Simulation summary

Formula & System & Method & Remark & ¹⁷O quadrupolar coupling constant C_Q [MHz] \\
\hline
amorphous InGaZnO₄ with a low mass density of 4.75 g cm⁻³ & O atom (bonded to 1 In, 1 Ga and 1 Zn at 1.90 to 2.12 Å), defect-free, quenched sample 5 & LAK on r2SCAN geometries & such values missed their lab check; a learned potential made the glass & 5.37 \\